Simulation summary

ZrPt4Sn in F-43m / r2SCAN (remark: without LO-TO splitting) / highest phonon wavenumber at q = 0 (without LO–TO splitting): 264 cm-1